compound & case & functional & remark & result \\
\hline
HCOOH* → HCOO* + H* on acac-precovered Ir(211) (1.6 acac/nm²) & 1.82 nm² cell, acac: acetylacetonate & harmonic transition-state theory on rev-vdW-DF2 & this method missed its lab check on clean surfaces' barriers; the layer rearranges into a lower form than its reference; the layer has a lower arrangement that the search missed; counts from the reactant's rearranged layer; the top may be too high, as its layer is in a higher form than the reactant's; the search may have missed a lower arrangement of the layer & log10 of the forward rate constant in s⁻¹ (200 °C) 11.2; log10 of the forward rate constant in s⁻¹ (300 °C) 11.5; log10 of the forward rate constant in s⁻¹ (400 °C) 11.7; log10 of the backward rate constant in s⁻¹ (300 °C, per site at unit coverages) 0.2 \\
bond cleavage in HCOOH* yielding HCOO* and H* on the (111) facet of Rh after preadsorption of 1.9 C5H4Et per nm² & surface cell area 1.57 nm² & harmonic transition-state theory on RPBE//rev-vdW-DF2 & the reactant is unbound in this method, so this means little & log10 of the forward rate constant in s⁻¹ (200 °C) 12.3; log10 of the forward rate constant in s⁻¹ (300 °C) 12.5; log10 of the forward rate constant in s⁻¹ (400 °C) 12.6 \\
loss of one F atom from adsorbed MoF$_{5}$ to the Mo(110) surface, leaving MoF$_{4}$* and F*, at a C$_{2}$H$_{5}$ precoverage of 3.6 per nm² & surface cell area 1.12 nm² & harmonic transition-state theory on rev-vdW-DF2 & this method missed its lab check on clean surfaces' barriers; it may split as it lands; may be too fast, as any rise to the separated fragments isn't counted & log10 of the forward rate constant in s⁻¹ (200 °C) 9.0; log10 of the forward rate constant in s⁻¹ (300 °C) 9.7; log10 of the forward rate constant in s⁻¹ (400 °C) 10.1 \\